| formula | space group | method | remark | formation energy referenced to the P3m1 phases of HfPtSe2Te2 and ZrPtSe2Te2 [meV/atom] |
|---|---|---|---|---|
| HfZrPt2Se4Te4 | Cm | vdW-DF-cx | doubtful: it includes the strain energy of another functional's geometry | -0.033 |